HISS+SOC run on (100)-oriented Bi1 Hf1 Mg1 surface in P4/nmm, no. 129, film 6.5 angstroms in thickness (remark: doubtful: it includes the strain energy of another functional's geometry) finished: surface energy = 1.13 J/m²
r²SCAN run on TiNbV4 in F-43m, Ta substituting for Nb, 1 in 4 finished: lattice constant a = 7.092 Å, mean distance from the doped site to its 16 nearest neighbours = 2.959 Å, change in volume per atom = -0.114 %
r²SCAN run on Cd5Hg2ZnS8 in P1, neutral Cd interstitial, 32-atom cell, from the pure elements finished: formation energy = 0.77 eV
GGA-PBEsol run on (001)-oriented Cd1 Ge1 Se4 Tl2 surface in I-42m, no. 121, film 13.4 angstroms in thickness finished: surface energy = 0.73 J/m²
GGA-PBEsol run on (11-20)-oriented Bi1 Se2 Ti1 surface in P-6m2, no. 187, film 3.5 angstroms in thickness (remark: doubtful) finished: magnetic moment = 0.11 μB per atom
B1WC run on ordered YSc1.5In0.5N3 in P3m1, no. 156, P_N (site 2 of 6), 1 in every 18 substituted finished: calculated widest gap near the Fermi level = 1.107 eV, calculated gap between filled and empty levels = 1.107 eV
OFR2 run on (010)-oriented In5 Ta1 Ti6 surface in Cmmm, no. 65, film 13.1 angstroms in thickness finished: work function = 4.26 eV
GGA-PBEsol run on (110)-oriented In1 Mg3 Zn2 surface in P4/mmm, no. 123, film 9.2 angstroms in thickness finished: surface energy = 0.78 J/m²
HSE run on In1 Ni1 Y1 in P-62m, no. 189 finished: calculated band gap = 0.00 eV
HSE run on 2H-GaS, Ni_S, 1 in every 16 substituted (remark: doubtful: it includes the strain energy of another functional's geometry) finished: substitution energy = 3.18 eV
r²SCAN run on Hf1 Ni1 Si2 Ti1 in Pmc21, no. 26 finished: density of states within about 0.4 eV of the Fermi level = 0.458 states/eV per atom, shear modulus (Hill average) = 105.0 GPa, Young's modulus (Hill average) = 261.1 GPa, energy of mixing from Ti2NiSi2 and Hf2NiSi2 in the P4/mbm structure = 4.385 meV/atom, Poisson's ratio (Hill average) = 0.243, longitudinal speed of sound in a polycrystal = 6.324 km/s
PET-OMat-S (machine-learned potential) run on Ni7 Pd2 Pt1 Ru2 in I4mm, no. 107 finished: shear modulus (Hill average) = 91.27 GPa, Young's modulus (Hill average) = 238.6 GPa, highest zone-centre vibration of the computed cell = 256.9 cm⁻¹, energy of mixing from RuPt4Pd and RuNi4Pd in the P4/mmm structure = -14.46 meV/atom, Poisson's ratio (Hill average) = 0.307, longitudinal speed of sound in a polycrystal = 5.386 km/s